| Formula | Symmetry | System | Method | Remark | Result | observed |
|---|---|---|---|---|---|---|
| rhombohedral Rb<sub>3</sub>Ag<sub>3</sub>As<sub>2</sub> | R-3m, no. 166 | - | r2SCAN+rVV10 | - | density 5.20 g/cm³; energy above competing phases -40 meV/atom; cohesive energy 2.68 eV/atom | - |
| SiO2: α-quartz with 1 B added, and 1 O and 1 Si removed, in charge state −1, structure 8625d2 | - | - | Our DFT code (PBEsol) | - | energy from the start -0.83 eV | - |
| Ge in Al12Ga36N48 at +1% strain | - | - | HSE (32% exact exchange) with Kumagai-Oba charge correction | - | (+/−) depth -0.475 eV; optical ionisation energy 1.30 eV | - |
| tetragonal LiSr<sub>2</sub>CuO<sub>4</sub> | I4/mmm, no. 139 | - | r²SCAN | - | shear modulus 54 GPa; Young's modulus 137 GPa | - |
| BaMnSbO6 | P312 | - | r2SCAN+U | - | energy of formation -1.98 eV per atom | - |
| WPt | P4/mmm | (001) surface | PBE | - | surface energy 2.47 J/m² | - |
| orthorhombic BaTiO<sub>3</sub> | Pbcm, no. 57 | (010)-oriented surface | r2SCAN+rVV10 | - | surface energy 0.83 J/m² | - |
| Si4BAsO12 | P1 | - | r²SCAN | - | energy of formation -2.58 eV per atom | - |
| monoclinic CaSb<sub>2</sub> | P2<sub>1</sub>/m, no. 11 | (101)-oriented surface | PBE | - | surface energy 0.36 J/m² | - |
| HfSiO4 | I41/amd | - | DD-r2SCANH with spin-orbit coupling | - | computed band gap 8.62 eV | HfSiO4 (amorphous): band gap = 6.0 eV |
| tetragonal Rh<sub>5</sub>Te | P4/nmm, no. 129 | - | r²SCAN | - | net moment 0.00 μB per atom | - |
| monoclinic InSbO<sub>4</sub> | P2<sub>1</sub>/c, no. 14 | - | optB86b-vdW | - | volume 12.5 Å³ per atom | - |
| cubic LiPtGa<sub>2</sub> | Fm-3m, no. 225 | - | PBE | - | energy of formation -0.61 eV per atom | - |
| monoclinic Ge<sub>5</sub>O<sub>8</sub>F<sub>4</sub> | P2/m, no. 10 | - | r2SCAN+rVV10 | - | net moment 0.00 μB per atom | - |
| monoclinic Li<sub>3</sub>AlTe<sub>3</sub> | Pm, no. 6 | - | r²SCAN | - | computed least direct gap 2.38 eV | - |
| beryllium-doped GaAs with a dopant concentration of 10^18.85 cm⁻³, annealed at 500 °C after growth at 625 °C, an anion share of 1 and a hydrogen partial pressure of 10^−3 bar | - | - | VASP (PBEsol with hybrid band edges) | - | log10 of the holes per cm³ 18.83; acceptor level 0.0202 eV; log10 of the solubility per cm³ 19.39; supersaturation -0.193 eV | - |
| MoC/HfO<sub>2</sub>/SiO<sub>2</sub> heterostructure (t_HfO<sub>2</sub> = 2.8 nm, t_SiO<sub>2</sub> = 0.7 nm) whose cap, oxygen and contact planes respectively contain 1 Al, 3 vacant site(s) and 4 vacant site(s) | - | - | PBE | - | work of separation 7.35 J/m² | - |
| rhombohedral BaCu<sub>2</sub>AsF | R-3m, no. 166 | - | HSE06 | - | computed band gap 0.50 eV | - |
| CsNbB2O6 | Pmn21 | (010) surface | r2SCAN+rVV10 | - | ionization potential 6.34 eV | - |
| tetragonal Sc<sub>2</sub>Co<sub>3</sub>Si<sub>5</sub> | P4/mnc, no. 128 | - | r²SCAN | the magnetic order is undecided | net moment 0.00 μB per atom | - |
| tetragonal KMg<sub>2</sub>InCl<sub>6</sub> | P4/mmm, no. 123 | - | DD-RSH-CAM with spin-orbit coupling | - | computed band gap 6.15 eV | - |
| tetragonal Re<sub>4</sub>Ga<sub>3</sub>Si<sub>5</sub> | P4mm, no. 99 | - | r²SCAN | - | volume 13.4 Å³ per atom | - |
| triclinic AcIr<sub>4</sub>B<sub>4</sub> | P-1, no. 2 | H interstitial defect | r²SCAN | - | binding energy of one added H atom -0.43 eV; volume that one added H atom takes up 2.0 Å³; change of the cell's net moment with one H atom added 0.00 μB | - |
| GaN, doped with 10^15 cm⁻³ Mg, grown at 1050 °C with anion share 1 | - | - | VASP (PBEsol with hybrid band edges) | - | acceptor level 0.529 eV | - |
| OsIr2B2 | I4/mmm | - | r²SCAN | - | net moment 0.00 μB per atom | - |
| Si, doped with 10^18 cm⁻³ B, grown at 1100 °C | - | - | VASP (PBEsol) | in holes, at the solubility limit | log10 of the doping limit per cm³ 20.08 | - |
| rhombohedral AuBi | R-3m, no. 166 | - | r2SCAN+rVV10 | - | computed band gap 0.00 eV | - |
| C16 Zr<sub>2</sub>Rh | - | - | PBE | - | density 7.91 g/cm³; energy above competing phases -8 meV/atom; cohesive energy 6.60 eV/atom; states at Fermi level 1.53 per eV per atom | - |
| A15 Ta<sub>3</sub>Sn | - | (100)-oriented surface | r²SCAN | - | surface energy 2.26 J/m² | - |
| trigonal Rh<sub>2</sub>Cu | P-3m1, no. 164 | - | PBEsol | - | volume 12.9 Å³ per atom | - |
| tetragonal Th<sub>3</sub>Si<sub>2</sub> | P4/mbm, no. 127 | (110)-oriented surface | PBE | - | surface energy 1.49 J/m² | - |
| monoclinic Tl<sub>2</sub>Hg<sub>3</sub>Cl<sub>12</sub> | P2/m, no. 10 | - | HSE06+D3 | - | computed band gap 3.32 eV | - |